According to PBEsol, Be2HgCdS4 (I-42m) has a volume per atom of 19.0 Å³ per atom.

According to r2SCAN, Cu3Co4Ni5 (Pmm2) (at 5 GPa) has a largest Co–ligand distance in the first coordination shell of 2.528 Å and a volumetric strain of -2.469 %.

According to PBEsol, Au2Ag2Ga (P4/mbm) (-3% uniaxial strain along [110]) has a DOS within ~0.2 eV of EF of 0.317 states/eV per atom.

At the BEEF-vdW level, Sc2AsTe (R-3m) (uniaxially strained by +2% along [11-20]) shows a DOS within ~0.2 eV of EF of 0.529 states/eV per atom, a mean magnitude of the group velocity on the Fermi surface of 4.097 10⁵ m/s, a strain energy Es of 2.850 meV atom⁻¹ and a longitudinal stress in uniaxial tension (+) or compression (−) of 1.930 GPa.

At the MS2 level, rock-salt TlCl (Fm-3m) (+2% biaxial strain in the (110) plane) shows a lowest Γ-point phonon frequency excluding acoustic modes (imaginary reported as negative) of 57.76 cm-1.

According to HSE06, MnSrP (P4/nmm) (4.5 GPa) (remark: doubtful: the cell isn't fully relaxed) has a magnetic moment per atom of 1.22 μ_B/atom.

At the PBEsol level, MnInGe (P4/nmm) shows a magnetic moment per atom of 0.74 μ_B/atom.

At the TPSS level, SrCdW2O8 (I-4) shows a me* of 0.90 m₀.

According to PBEsol, B2 MoW (biaxially strained by -1% in the (001) plane) has a DOS within ~0.2 eV of EF of 0.522 states/eV per atom, a mean magnitude of the group velocity on the Fermi surface of 6.457 10⁵ m/s, a strain energy Es of 5.596 meV atom⁻¹ and a mean in-plane stress σ∥ (positive = tensile) of -5.832 GPa.

At the r2SCAN level, BeMgSi2As4 (I-4) (biaxially strained by -2% in the (001) plane) shows an orientationally averaged effective hole mass (harmonic average) of 0.273 m₀, a strain energy Es of 6.349 meV atom⁻¹ and a mean in-plane stress σ∥ (positive = tensile) of -2.448 GPa.

According to LDA, Ag3GeF7 (R3m) (remark: doubtful) has an orientationally averaged effective hole mass (harmonic average) of 3.075 m₀.

At the LDA level, Ti3Mn2Pd (P4/mmm) shows a calculated bandgap energy of 0.00 eV.